gadolinium ruthenium boride (GdRu2B2) (No. 70), (010) slab, 8.9 Å thick film | HSE06 | theoretical band gap 0.00 eV
Sc2TeSe (R-3m) | r2SCAN | lattice parameter a 4.001 Å | cell parameter along the c axis 19.78 Å | density 5.387 g/cc | average nearest-neighbor distance ⟨dNN⟩ 2.769 Å | smallest interatomic separation 2.693 Å